## 8H-silicon carbide, (0001)-plane biaxial strain: +1.6%, cell clamped out of plane
GFN1-xTB (tight binding) results
electron effective mass m*: 0.55 mₑ
lab value: unstrained SiC (alpha, wurtzite, P63mc): electron mass 0.6 m_e (300 K)

## tetragonal tin(IV) fluoride in No. 139, at p = 2 GPa
PBE+D3(BJ) results
electron effective mass m*: 0.58 mₑ

## rhombohedral Ba2BiTaO6, -1.6% (0001) biaxial strain
DFT-r2SCAN results
electron effective mass m*: 0.52 mₑ

## orthorhombic bismuth selenoiodide in No. 62
DFT (LDA) results
electron effective mass m*: 0.25 mₑ

## HfGeSi2O8 in I-4
DFT-PBEsol results
electron effective mass m*: 0.42 mₑ

## monoclinic RbAlPBr in No. 9, (100)-plane biaxial strain: +1.5%, cell clamped out of plane
PBE+D3(BJ) results
electron effective mass m*: 0.30 mₑ

## Sc2O3 in R-3c
DFT-PBE results
electron effective mass m*: 1.65 mₑ

## rhombohedral lead metaniobate in No. 146
RPBE results
electron effective mass m*: 4.20 mₑ

## orthorhombic Ca3SnSe4 (calcium tin selenide) in No. 47
DFT (LDA) results
remark: doubtful
electron effective mass m*: 0.40 mₑ

## HfZr2TiO8 in C222, -3% biaxial strain in the (001) plane, other dimensions held
DFT-PBE results
electron effective mass m*: 0.75 mₑ

## orthorhombic zinc metasilicate in No. 44, Imm2 before geometry optimization
DFT-r2SCAN results
electron effective mass m*: 0.36 mₑ

## β-GaAlO3 in No. 12, -1.5% [010] uniaxial strain
DFT-PBE results
electron effective mass m*: 0.31 mₑ

## trigonal YAl4BN6 in No. 156
DFT (LDA) results
electron effective mass m*: 1.59 mₑ

## tetragonal KYBiTaO6 in No. 99
AM05 results
electron effective mass m*: 0.46 mₑ

## NbPO5 in P4/nmm
BLYP results
electron effective mass m*: 1.79 mₑ

## TlAlF4 in I4/mcm, -0.75% biaxial strain in the (110) plane
DFT-PBEsol results
electron effective mass m*: 0.52 mₑ

## trigonal ordered Sn0.5Si0.5C in No. 156, -2% [0001] uniaxial strain
DFT-PBEsol results
electron effective mass m*: 0.39 mₑ

## tetragonal Rb2HI in No. 123, at p = 1 GPa
DFT-PBEsol results
remark: doubtful
electron effective mass m*: 0.44 mₑ

## Ga2Al3P3As2 in R3m, -1.5% biaxial strain in the (0001) plane
PBEsol+D3 results
electron effective mass m*: 0.34 mₑ

## TiSn2S6 (titanium tin sulfide), two-dimensional (2D) nanosheet, strained +0.75% along both in-plane axes
DFT-PBE results
remark: doubtful
electron effective mass m*: 0.87 mₑ

## GaAl3O6 in R3, +4.5% shear strain between [11-20] and [1-100]
DFT-PBEsol results
electron effective mass m*: 0.38 mₑ

## monoclinic SnCSi2O8 in No. 5
DFT-PBE results
electron effective mass m*: 0.68 mₑ

## rutile GeO2 in P42/mnm, -0.5% biaxial strain in the (001) plane
PBE+D3(BJ)-ATM results
electron effective mass m*: 0.22 mₑ

## monoclinic ordered Ge0.3125Si0.6875 in No. 6, (001)-plane biaxial strain: +1%, cell clamped out of plane
DFT-PBE results
electron effective mass m*: 0.28 mₑ

## Sr2HfTiO6 in I4/m
DFT-r2SCAN results
remark: doubtful
electron effective mass m*: 0.84 mₑ

## tetragonal CsCuZrN2 (cesium copper zirconium nitride) in No. 115
DFT-PBEsol results
electron effective mass m*: 0.31 mₑ

## tetragonal SrAl2TiO6 (strontium aluminum titanium oxide) in No. 121
PBE+U results
electron effective mass m*: 1.49 mₑ

## monoclinic Cs2BiAsO4 in No. 5
DFT-PBEsol results
remark: doubtful
electron effective mass m*: 0.83 mₑ

## ScAlN2 in P3m1
LDA (VWN) results
remark: doubtful
electron effective mass m*: 0.80 mₑ

## hawleyite (cadmium sulfide), -0.75% (110) biaxial strain
DFT-PBEsol results
electron effective mass m*: 0.11 mₑ
lab value: unstrained CdS (phase not stated): electron mass 0.2 m_e (isotropic)

## tetragonal ordered PbZr0.5Ti0.5O3 in No. 99, -3% (100) biaxial strain
rev-vdW-DF2 results
remark: doubtful
electron effective mass m*: 0.40 mₑ

## hexagonal Sc2BN3 in No. 186
TASK results
electron effective mass m*: 0.35 mₑ